{"compound": "a-In–Ga–Zn–O with cation ratio In:Ga:Zn = 1:2:1", "system": "Ga atom (bonded to 5 O; 3.95 Å from the defect) at interstitial H (charge +1; as a hydroxyl; nearest metals Zn at 2.4 Å, In at 2.6 Å, In at 2.6 Å, Ga at 2.9 Å and Ga at 3.0 Å)", "method": "r²SCAN", "remark": "such values missed their lab check; a learned potential made the glass", "C_Q (e²qQ/h) of ⁷¹Ga [MHz]": -28.7, "EFG asymmetry parameter η": 0.51}